Computed values

compound & symmetry & method & EFG V$_{zz}$ (Ga) [×10²¹ V/m²] & asymmetry parameter of the electric field gradient at Ga & modulus of the gallium nuclear quadrupole coupling e²Qq/h [MHz] & highest ν$_{NQR}$(Ga) [MHz] \\
\hline
tetragonal Fe$_2$NbGa & P4/mmm, no. 123 & r2SCAN & 6.68 & 0.00 & 27.6 & 13.8 \\